First-principles data

PBE0-D3(BJ)//ωB97X-D3(BJ) run on gas-phase dissociation GeMe3(OCH2CF3) → GeMe3 + OCH2CF3 (remark: not checked against measurements) finished: BDE(0 K) = 3.97 eV
PBE0-D3(BJ)//ωB97X-D3(BJ) run on the gas-phase dissociation MoH2F4 → MoH2F3 + F (remark: not checked against measurements) finished: BDE(0 K) = 3.56 eV
B2GP-PLYP-D3(BJ)//ωB97X-D3(BJ) run on gas-phase dissociation HfF4(thf) → HfF4 + THF, thf: tetrahydrofuran (remark: not checked against measurements) finished: BDE(0 K) = 1.13 eV
ωB97M-V//ωB97X-D3(BJ) run on the gas-phase dissociation LaOBr → LaO + Br (remark: not checked against measurements) finished: BDE(0 K) = 4.32 eV
CCSD(T)//ωB97X-D3(BJ) run on gas-phase dissociation Sc(OMe) → Sc + OCH3 (remark: not checked against measurements; spin-contaminated) finished: BDE(0 K) = 4.76 eV
B2GP-PLYP-D3(BJ)//ωB97X-D3(BJ) run on cleavage of the TaH–O bond in gas-phase Ta(O)H (remark: not checked against measurements; includes a large, rough spin-orbit shift; a ground state's spin is unsure) finished: BDE(0 K) = 8.17 eV
CCSD(T)//ωB97X-D3(BJ) run on vapor-phase BH2(AsH3) splitting into neutral BH2 and AsH3 fragments (remark: not checked against measurements; the neutral has a lower form) finished: BDE(0 K) = 1.04 eV
B2GP-PLYP-D3(BJ)//ωB97X-D3(BJ) run on cleavage of the WCl(NH2)–Cl bond in gas-phase WCl2(NH2) (remark: not checked against measurements; a ground state's spin is unsure) finished: BDE(0 K) = 4.67 eV